First-principles data

formula, symmetry, system, functional, remark, result
Li6S2Se, I4/mmm, -, DFT (r2SCAN), -, hole mass (harmonic mean over directions) 0.750 m_e
TaNbW2Mo4, P2/m, -, DFT (r2SCAN), doubtful, energy of mixing from TaNb3Mo4 and TaW3Mo4 in the P2/m structure -18.37 meV/atom
CoSi2TaZr, I-4m2, "Pt on the Co site, 1 in every 5 substituted", DFT (r2SCAN), doubtful, substitution energy -0.4 eV
Hf3Ni2Ge3, Cmcm, -, TM, doubtful: it includes the strain energy of another functional's geometry, energy of formation -0.8 eV per atom